First-principles data

According to WC, Au<sub>4</sub>AgSn<sub>3</sub> [Pmm2] (remark: doubtful: it includes the strain energy of another functional's geometry) has a formation energy of -0.13 eV/atom. According to r2SCAN, Sr4MnPdO6 [C2/m] has a formation energy of -2.49 eV/atom.